one Ru atom adsorbed on two Co monolayers grown pseudomorphically on Cu(100); r2SCAN+rVV10 (remark: this method missed its lab check on metal adatoms; the added element's arrangement is assumed); adsorption energy from the free atom (negative if bound): -5.109 eV